Y3N2F2 (R-3m, no. 166) by r²SCAN+rVV10 -> mean atomic volume 14.0 Å3/atom